Simulation summary

NbAlPtO6 in P4_2nm
functional: r2SCAN meta-GGA
magnetic moment per atom: 0.00 μB/atom

MoMgO in P4/nmm
functional: r2SCAN meta-GGA
V/N: 11.6 Å³/atom

ZrScMgN3 in P3m1
functional: HSE06 hybrid DFT
computed minimum direct band gap: 2.86 eV
computed electronic band gap E_g with SOC included: 1.86 eV

Y12Fe5Pb in Immm, (110) surface
functional: DFT-LDA
vacuum work function: 3.23 eV

Ge2N in P2_1/c
functional: r2SCAN meta-GGA
magnetic moment per atom: 0.00 μB/atom

BiAl5P4 in Pm
functional: r2SCAN+rVV10
formation enthalpy: -0.53 eV/atom

MgGeSb2 in I-42d
functional: r2SCAN meta-GGA
relative total energy ΔE in the α-NaFeO2 structure: 168 meV atom⁻¹

Hf3O in R-3c, (11-23) surface
functional: r2SCAN meta-GGA
vacuum work function: 3.88 eV

In3ScS6 in P2_1/m
functional: r2SCAN+rVV10
V/N: 22.9 Å³/atom

Sn2CdAs2 in C2
functional: r2SCAN+rVV10
mass density: 5.66 g/cc
formation energy ΔE_cp relative to the most competing phases: 12 meV atom⁻¹
energy of cohesion: 3.01 eV/atom
density of states at the Fermi energy: 0.00 per eV per atom

BeCoW(121) slab in Imma
functional: r2SCAN meta-GGA
vacuum work function: 4.66 eV

Os5Re4B in P-6m2
functional: r2SCAN meta-GGA
V/N: 13.5 Å³/atom